Simulation summary

We ran RPBE//rev-vdW-DF2 on the reaction CH3F* → CH3* + F* on Mo(321) and found that its reaction barrier measured from the adsorbed reactant is 0.52 eV and its ETS relative to the gas-phase reactant is 0.45 eV. When the surface reaction CH3CH2CH3_ads → CH3CH2CH2_ads + H_ads on single-crystal Ru(0001) is calculated with optB88-vdW//rev-vdW-DF2 (remark: the same calculation in rev-vdW-DF2 missed its lab check), the reaction barrier measured from the adsorbed reactant is 0.76 eV and the ETS relative to the gas-phase reactant is 0.29 eV. We ran r2SCAN+rVV10//rev-vdW-DF2 on the Ta(CH3)* → Ta* + CH3* step on aluminum-terminated Al3Ta(110) (remark: the same calculation in rev-vdW-DF2 missed its lab check) and found that its reaction barrier measured from the adsorbed reactant is 1.03 eV. When the surface reaction CH3N(CH2)CH2CN(CH3)CH3_ads → CH3N(CH)CH2CN(CH3)CH3_ads + H_ads on single-crystal Co(0001) is calculated with r2SCAN+rVV10//rev-vdW-DF2 (remark: the same calculation in rev-vdW-DF2 missed its lab check), the reaction barrier measured from the adsorbed reactant is 0.49 eV. We ran rev-vdW-DF2 on cyclo[C(CH3)N(CH3)SiHN(CH3)]_ads → cyclo[C(CH3)N(CH3)SiN(CH3)]_ads + H_ads at the iridium (111) surface (remark: this method missed its lab check) and found that its reaction barrier measured from the adsorbed reactant is 1.10 eV. We ran RPBE//rev-vdW-DF2 on the reaction Al(CH3)2(Cp)* → Al(CH3)2* + (Cp)* on Al/Rh-terminated RhAl(110) (remark: only an estimate, as no saddle converged) and found that its reaction barrier measured from the adsorbed reactant is 0.13 eV and its ETS relative to the gas-phase reactant is -0.38 eV. When the reaction MoO2Br2* → MoOBr2* + O* on Mo/N-terminated β-Mo2N(001) is calculated with rev-vdW-DF2 (remark: this method missed its lab check; it probably has a faster way to split; further bonds break past the saddle), the reaction barrier measured from the adsorbed reactant is 1.61 eV and the ETS relative to the gas-phase reactant is -3.90 eV. When surface decomposition of SiClF2* to SiClF* + F* on the Si termination of NbSi2(10-12) is calculated with r2SCAN+rVV10//rev-vdW-DF2 (remark: the same calculation in rev-vdW-DF2 missed its lab check), the reaction barrier measured from the adsorbed reactant is 0.23 eV. When the surface reaction CH2NC_ads → CHNC_ads + H_ads on single-crystal Rh(111) is calculated with r2SCAN+rVV10//rev-vdW-DF2 (remark: the same calculation in rev-vdW-DF2 missed its lab check; the slab's lower magnetic state isn't used), the reaction barrier measured from the adsorbed reactant is 0.53 eV. We ran RPBE//rev-vdW-DF2 on the reaction iPr-dad* → CH3CH(CH3)NCHCHNC(CH3)CH3* + H* on Al/Co-terminated CoAl(110) (iPr-dad: 1,4-diisopropyl-1,4-diazabutadiene) and found that its reaction barrier measured from the adsorbed reactant is 0.81 eV and its ETS relative to the gas-phase reactant is -0.10 eV. We ran rev-vdW-DF2 on the reaction SiFI2* → SiI2* + F* on Si-terminated CoSi2(111) (remark: this method missed its lab check) and found that its reaction barrier measured from the adsorbed reactant is 0.50 eV. When the reaction Mo(cyclo[CCHCHCHCHCH])(C6H6)* → Mo(C6H6)* + cyclo[CCHCHCHCHCH]* on Si-terminated hexagonal MoSi2(10-11) is calculated with r2SCAN+rVV10//rev-vdW-DF2 (remark: the same calculation in rev-vdW-DF2 missed its lab check), the reaction barrier measured from the adsorbed reactant is 0.05 eV. When the surface reaction Al(iPr-amd)(CH3)2(ads) → Al(CH3)2(ads) + iPr-amd(ads) on NiAl(110) (Al/Ni termination) (iPr-amd: N,N'-diisopropylacetamidinate) is calculated with optB88-vdW//rev-vdW-DF2 (remark: the same calculation in rev-vdW-DF2 missed its lab check), the reaction barrier measured from the adsorbed reactant is 0.15 eV and the ETS relative to the gas-phase reactant is -0.87 eV. We ran r2SCAN+rVV10//rev-vdW-DF2 on the elementary step *SiF3 → *SiF2 + *F on the Ni/Si-terminated (010) facet of NiSi in the cell setting with b < a < c (remark: the same calculation in rev-vdW-DF2 missed its lab check) and found that its reaction barrier measured from the adsorbed reactant is 0.43 eV. We ran r2SCAN+rVV10//rev-vdW-DF2 on surface decomposition of Ni(CH2CHCH2)2* to Ni(CH2CHCH2)(CH2CHCH)* + H* on the Si termination of NiSi2(111) (remark: the same calculation in rev-vdW-DF2 missed its lab check) and found that its reaction barrier measured from the adsorbed reactant is 1.38 eV and its ETS relative to the gas-phase reactant is -1.79 eV. We ran rev-vdW-DF2 on the reaction Ti(N(CH3)2)2Cl* → Ti(N(CH3)2)2* + Cl* on Si-terminated C49-TiSi2(021) (axes a < c < b) (remark: this method missed its lab check) and found that its reaction barrier measured from the adsorbed reactant is 0.58 eV.